First-principles data

* monoclinic Mo3Y2O12 (#15): DD-r2SCANH with spin-orbit coupling excess of the smallest direct bandgap over the fundamental bandgap at the DD-r2SCANH level 0.05 eV
* spinel Sc2CdSe4: DD-r2SCANH with spin-orbit coupling excess of the smallest direct bandgap over the fundamental bandgap at the DD-r2SCANH level 0.00 eV
* keatite (SiO2): DD-r2SCANH excess of the smallest direct bandgap over the fundamental bandgap at the DD-r2SCANH level 0.04 eV
* monoclinic Cs5As3O10 (#15): DD-r2SCANH with spin-orbit coupling excess of the smallest direct bandgap over the fundamental bandgap at the DD-r2SCANH level 0.01 eV
* trigonal CaLi2O2 (#164): DD-r2SCANH excess of the smallest direct bandgap over the fundamental bandgap at the DD-r2SCANH level 0.23 eV
* triclinic In4Zn3CdGe4N12 (#1): DD-r2SCANH with spin-orbit coupling excess of the smallest direct bandgap over the fundamental bandgap at the DD-r2SCANH level 0.00 eV
* AlSb: DD-r2SCANH with spin-orbit coupling excess of the smallest direct bandgap over the fundamental bandgap at the DD-r2SCANH level 0.65 eV
* tetragonal ZrCaN2 (#141): DD-r2SCANH with spin-orbit coupling excess of the smallest direct bandgap over the fundamental bandgap at the DD-r2SCANH level 0.00 eV